First-principles data

one hydrogen atom substituting for silicon in the uppermost plane of the silicon-terminated (112) face of tetragonal MoSi2 (H sitting off-center within the vacancy, E_f of the vacancy included) was studied in r2SCAN+rVV10 on rescaled rev-vdW-DF2 geometries (remark: the same calculation in rev-vdW-DF2 missed its lab check on pure metals), where its energy to substitute H for Si, with H from ½ H2(g) and Si returned to Si(s) equals 0.48 eV and its energy of the impurity at this site relative to the same kind of site 4.4 Å deep (negative means more stable here) equals -1.95 eV.